tetragonal Zn4RhZr5 (110) surface (space group P4/mmm, No. 123), 7.0 Å thick film / HSE06 / electron work function: 4.18 eV
trigonal PtY3Mg3Si2 (space group P31m, No. 157) / MS0 / density of states N(E) averaged over approximately E_F ± 0.4 eV: 0.351 states/eV per atom
tetragonal Cu3Pt (100) surface (space group I4/mmm, No. 139), 7.4 Å thick film / MVS / density of states N(E) averaged over approximately E_F ± 0.2 eV: 0.329 states/eV per atom
hexagonal Zn2CuY3Mg3 (10-10) surface (space group P-62m, No. 189), 12.8 Å thick film / HSE06 / electron work function: 3.04 eV